formula & symmetry & theory & average volume per atom [A^3/atom] \\
\hline
rhombohedral VCrMn2Se6 & R3 & r2SCAN meta-GGA & 20.6 \\
Al2B24C & Pnn2 & r2SCAN meta-GGA & 7.5 \\